DFT results

crystal; space group; theory; computed band gap [eV]
Na₅Al₃F₁₄ (sodium aluminum fluoride); P4/mnc; r2SCAN; 7.80